DFT results

[LC-ωPBE] Pb3Ge2S2Se3 (R3m, no. 160): mean atomic volume = 26 Å³/atom